DFT results

With r2SCAN+DMFT on the frontier bands at 600 K, paramagnetic, we obtain for CaMoO₃ [Pnma] (bands: r2scan, kelvin: 600) a band gap in the paramagnetic state (frontier-band DMFT) of 0.0 eV.